We ran PBEsol on AlGa4N2As3 [R3m] and found that its density of states within about 0.2 eV of the Fermi energy is 0.075 states/eV per atom. When Pt2HfSi2 (100) [I4/mmm] (slab thickness = 7.9 Å) is calculated with HSE06, the density of states within about 0.2 eV of the Fermi energy is 0.318 states/eV per atom. We ran r2SCAN on the (0001) surface of Y2Pt6Si [R-3m] (17.3 Å film) and found that its density of states within about 0.2 eV of the Fermi energy is 0.285 states/eV per atom. When the (11-20) surface of Ni5Cu [P-6m2] (7.4 Å film) is calculated with r2SCAN, the density of states within about 0.2 eV of the Fermi energy is 1.039 states/eV per atom, the spin polarization near the Fermi level is -69.33 % and the largest local spin magnetic moment μ_spin is 0.936 Bohr magnetons. When U2SbN2 (101) [I4/mmm] (slab thickness = 10.9 Å) is calculated with PBEsol, the density of states within about 0.2 eV of the Fermi energy is 1.673 states/eV per atom, the spin polarization near the Fermi level is 98.50 % and the largest local spin magnetic moment μ_spin is 1.245 Bohr magnetons. We ran AM05 on a (001) film of CaNiIn2 (about 8 Å thick, with Al for the outermost In) (remark: doubtful) and found that its density of states within about 0.2 eV of the Fermi energy is 0.566 states/eV per atom. We ran LDA on the (110) surface of GaGe2Sb [I-42d] (6.3 Å film) (remark: doubtful) and found that its density of states within about 0.2 eV of the Fermi energy is 0.269 states/eV per atom. When CoNb (001) [Pnma] (slab thickness = 10.0 Å) is calculated with GAM, the density of states within about 0.2 eV of the Fermi energy is 0.999 states/eV per atom.